Simulation summary

crystal & space group & case & method & remark & result \\
\hline
Mg1 Pb2 Sn2 Te5 & Cm & - & SOGGA11-X & - & computed bandgap 1.8 eV \\
Cd2 Pb1 Se3 & C2/c & (010) surface, film 12.3 angstroms in thickness & r2SCAN meta-GGA & - & conduction band minimum below the vacuum level 4.0 eV \\
As4 Cu1 Zr2 & P-4m2 & - & HSE06 hybrid DFT & - & density of states within about 0.4 eV of the Fermi energy 0.192 states/eV per atom \\
As5 Cu4 U2 & I4/mmm & (101) surface, film 3.9 angstroms in thickness & DFT (PBEsol) & - & net spin moment 0.2 μ_B/atom \\
Mg1 O8 Pt3 & R-3m & neutral Pt on the Mg site, 48-atom supercell, referenced to the pure elements & rVV10 & doubtful & E_f 3.5 eV \\
Co3 Pd1 Pt1 & R3m & (11-20) surface, film 9.2 angstroms in thickness & r2SCAN meta-GGA & - & density of states within about 0.2 eV of the Fermi energy 0.825 states/eV per atom; spin polarization near the Fermi level -50.82 %; maximum atom-resolved spin moment 2.203 μB \\
spinel Mg2VO4 & - & substitutional Pb impurity at the vanadium site, substituted fraction x = 1/4 & DFT (PBEsol) & - & cell length a 8.499 Å; average of the 4 shortest interatomic distances from the doping site 2.172 Å; volume change per atom 6.293 % \\
Fe4GaAl3 & Pmmm & Zn substituting for Fe (next to 6 Al and 2 Ga), 12.5% Zn & DFT (PBEsol) & - & cell length a 2.890 Å; lattice parameter b 4.036 Å; length of lattice vector c 8.078 Å; average of the 8 shortest interatomic distances from the doping site 2.534 Å; volume change per atom 2.109 % \\
Al1 Pt1 Ru1 Ti1 & P4mm & substitutional Mn impurity at the Ti site, substituted fraction x = 1/8 & HSE06 hybrid DFT & - & density of states within about 0.4 eV of the Fermi energy 0.222 states/eV per atom; spin polarization near the Fermi level 5.88 %; total spin magnetic moment of the cell 5.142 μB; maximum atom-resolved spin moment 4.312 μB \\
ordered Mg0.5Cd0.5S0.5Se0.5 & Pmc2_1 & (010) surface, film 14.4 angstroms in thickness & mTASK & - & conduction band minimum below the vacuum level 2.9 eV \\
Co4 Cu1 Ti5 & P4/mmm & (110) surface, film 8.3 angstroms in thickness & DFT (PBEsol) & - & work function Φ 4.1 eV \\
Mg2 O4 Si1 & P-3m1 & substitutional In impurity at the Si site, In doping level: 25% & r2SCAN meta-GGA & - & total spin magnetic moment of the cell 1 μB; maximum atom-resolved spin moment 0.264 μB \\
Nb2 Pd3 & Fmmm & - & DFT (PBEsol) & - & density of states within about 0.4 eV of the Fermi energy 0.729 states/eV per atom \\
Cu1 Hf3 & P4/mmm & (110) surface, film 11.0 angstroms in thickness & rev-vdW-DF2 & - & work function Φ 4.2 eV \\
Au3 Ba1 Si1 & I4mm & (100) surface, film 9.3 angstroms in thickness & TM & doubtful: it includes the strain energy of another functional's geometry & surface formation energy 0.9 J m-2 \\
Ga2 Ir1 Sc1 & - & (110)-cut slab, thickness ≈ 8 Å, indices referred to the ordered cell & DFT (PBEsol) & - & work function Φ 3.6 eV \\
B1 P1 Ta2 & P6_3/mmc & neutral interstitial P, 32-atom supercell, referenced to the pure elements & r2SCAN-L & doubtful: it includes the strain energy of another functional's geometry & E_f 3.9 eV \\
B1 Ru1 & P6_3/mmc & (10-10) surface, film 4.9 angstroms in thickness & SG4 & doubtful: it includes the strain energy of another functional's geometry & surface formation energy 2.6 J m-2 \\
Pb1 Se1 Te1 Zn1 & P3m1 & two-dimensional structure, 1-layer-thick film & SOGGA & - & electron effective mass m* 0.18 m_e \\
Fe6 Ge4 Sc1 & R-3m & (0001) surface, film 6.5 angstroms in thickness & r2SCAN+rVV10 & not the ground state; doubtful: it includes the strain energy of another functional's geometry & surface formation energy 1.9 J m-2 \\
Cu2 Mg3 Rh1 & P-3m1 & (10-10) surface, film 3.8 angstroms in thickness & DFT (PBEsol) & - & work function Φ 3.5 eV \\
ordered Mg0.25Cd0.375Zn0.375S & Pm & neutral Zn on the Cd site (site 1 of 3), 32-atom supercell, referenced to the pure elements & DFT (PBEsol) & - & E_f -0.3 eV \\
Ca2 Cu3 O5 & Cmmm & (100) surface, film 5.8 angstroms in thickness & HSE06 hybrid DFT & doubtful: it includes the strain energy of another functional's geometry & surface formation energy 1.0 J m-2 \\
Ca2 H6 Ru1 & Fm-3m & - & rMS-RPBEl & - & volume 11 Å3/atom \\